Computed values

Task: estimate the HSE06 result for wurtzite AlN alloyed with Zn and Sn at 8.33% and 8.33% of the cation sites, respectively (stress-free, one quasi-random Al40Zn4Sn4N48 cell) (remark: not checked against measurements).
Answer: a-axis lattice parameter 3.151 Å and c-axis lattice constant 5.046 Å

Q: What does r2SCAN+rVV10//rev-vdW-DF2 give for the reaction CH2NH2* → CH2NH* + H* on Si-terminated TiSi(210) (axes b < c < a) (remark: the same calculation in rev-vdW-DF2 missed its lab check)?
A: The activation barrier relative to the adsorbed reactant is 1.22 eV.

Task: estimate the LAK on r2SCAN geometries result for a Ga atom (bonded to 4 O at 1.83 to 1.89 Å) (the lower in coupling of 2 such) in amorphous ternary oxide containing indium and gallium in a mole ratio of 1 to 2 (defect-free, quenched sample 1) (remark: such values missed their lab check; a learned potential made the glass).
Answer: ⁷¹Ga quadrupolar coupling constant C_Q 15.9 MHz

Q: What does HSE06 give for a substitutional germanium impurity at the aluminum site paired with a missing oxygen atom (Ge_Al–V_O) in corundum (Al₂O₃) (in its lowest form at each charge) (remark: not checked against measurements)?
A: The relaxation volume in charge state -1 with the Fermi level at the valence band maximum is 9.3 Å3, the trace of the relaxation volume tensor for q = -1, EF at the CBM is 1.1 Å3, the change in formation energy per unit tensile biaxial strain in the (001) plane for charge state -1 with the Fermi level at the valence band maximum is -359 meV/%, the minimum ∂E_form/∂ε over orientations, uniaxial tension along [100] with lateral relaxation, charge state -1, Fermi level at Ev is -130 meV/% and the max. dE_f/dε over orientations (uniaxial stress ∥ [100], tensile ε > 0, q = -1, EF = E_VBM) is -117 meV/%.

Q: What does ωB97M-V/C-PCM//B3LYP-D4 with no outer waters give for the displacement of 2 H₂O from [Co(H₂O)₆]²⁺(aq) by C₂H₄NO₂⁻(aq) to form [Co(C₂H₄NO₂)(H₂O)₄]⁺(aq) (ligand, in any protonation state: glycinate) (remark: the same calculation in ωB97M-V/SMD missed its lab check)?
A: The log stability constant (log₁₀ K) at 25 °C is 17.4.

Q: What does r2SCAN+rVV10 give for scandium-doped Hf₀.₅Zr₀.₅O₂ in the polar Pca2_1 phase, Sc on 6.25% of cation sites with compensating V_O on 1.56% of O sites ((111) film at -3% biaxial strain, one quasi-random Hf15Zr15Sc2O63 cell, uniform polarization reversal with the polar and spacer layers swapping roles) (remark: this method missed its lab check; real films switch at far lower fields)?
A: The intrinsic coercive field from the maximum slope of the switching path, forward is 9.9 MV/cm and the intrinsic coercive field from the maximum slope of the switching path, backward is 8.0 MV/cm.

Task: estimate the r²SCAN result for wurtzite AlN with Mg on 12.5% of the cation sites and Zr on 12.5% of the cation sites, with the dopants confined to every second basal plane (stress-free, Al36Mg6Zr6N48 cell) (remark: not checked against measurements).
Answer: a-axis lattice parameter 3.203 Å and c-axis lattice constant 5.074 Å

Task: estimate the r²SCAN result for O vacancy in the vicinity of the a-In₃GaZn₂O₈/a-Al₂O₃ interface (0.4 Å into the amorphous In3GaZn2O8 from interface 1, total charge +2, reaction: H in the O vacancy + H on a nearby anion → the vacancy + H2) (remark: one path at one site in one model; not checked against measurements).
Answer: Ea (forward) 1.03 eV, reverse barrier 0.58 eV and ΔE_rxn 0.45 eV